Calculated properties

DFT (r2SCAN) predicts that an N vacancy with extra O near the Si3N4/SiO2 interface (1.8 Å into the amorphous Si3N4 from interface 1) (remark: one site in one model; the same calculation in HSE06 missed its lab check) has a transition level above valence band of amorphous Si3N4 (+1/-1) of 1.81 eV.